First-principles data

Crystal  Space group  System  Theory  Remark  Substitution energy [eV]
Ir2NiGa  Fm-3m  Ru substituting for Ir, 1 in 16  r²SCAN  -  0.0
tetragonal TiNi6Zn  P4/mmm  Cu at the Ni position (site 2 of 2), 1 in 24  PET-OMat-S (machine-learned potential)  -  0.1
MgHgTe2  I-42d  Cl substituting for Te, 1 in 20  AM05  doubtful: it includes the strain energy of another functional's geometry  -0.5
pyrite-type PdN2  -  Cr at the Pd position, 1 in 16  r2SCAN+rVV10  doubtful  -1.4
cubic TiW7  Im-3m  Mg at the Ti position, 1 in 4  PET-OMAD-S (machine-learned potential)  -  2.4
tetragonal Hf2AlGe4  P-4m2  Nb at the Hf position, 1 in 8  r²SCAN  -  0.5
Mg2NiCu3  R-3m  Ca substituting for Mg, 1 in 8  GGA-PBEsol  -  0.0
rhombohedral MgLa2MnO6  R-3  Ca at the Mg position, 1 in 4  SOGGA  doubtful: it includes the strain energy of another functional's geometry  0.6
triclinic ordered GaP0.625As0.375  P1  Ge at the As position (site 3 of 3), 1 in 6  BEEF-vdW  doubtful: it includes the strain energy of another functional's geometry  1.2
Ti5Ge3  P-31m  Bi substituting for Ge, 1 in 18  r²SCAN  -  1.9
rhombohedral Al6C3N2  R-3m  Ir at the Al position (next to 1 N), 1 in 24  HSE06  doubtful: it includes the strain energy of another functional's geometry  4.7
orthorhombic Cu2ZnSiS2Te2  Fmm2  Se at the S position, 1 in 8  GGA-PBEsol  -  0.3
NiAs-type AuSn  -  Pd at the Au position, 1 in 16  r²SCAN  -  -0.8
SrSc2FeO6  R-3  Co substituting for Fe, 1 in 4  GGA-PBEsol  doubtful  0.8
orthorhombic ZnCrAlS4  Imma  Si at the Al position, 1 in 4  r2SCAN+rVV10  -  2.5
trigonal MoP  P3m1  Y at the Mo position, 1 in 18  HSE06  doubtful: it includes the strain energy of another functional's geometry  0.6